Calculated properties

Crystal; Case; Functional; Remark; ⁷³Ge Fermi contact hyperfine interaction [MHz]; b(⁷³Ge) (hyperfine tensor with A∥ = a + 2b) [MHz]
Ge (germanium); Sb–vacancy pair (VGe–SbGe), at the measured lattice, charge -1, spin 1, about C3v symmetry, nucleus: Ge with 4 Ge at 2.45 to 2.46 Å, 4.24 Å from the atom with the most spin, mean of 3 alike; PBEsol on HSE06 geometries; "the ground state is unsure; probably depends on the cell's size; the isotropic part lacks core polarization"; -2.08; -0.61